{"formula": "TiC3O8", "sg": "C2/m", "xc": "PBE", "remark": "without LO-TO splitting", "highest zone-center phonon [cm-1]": 1051}
{"formula": "BaSrHf2O6", "sg": "P4/mmm", "case": "+2.25% shear strain between [001] and [110]", "xc": "PBE", "computed band gap [eV]": 3.56}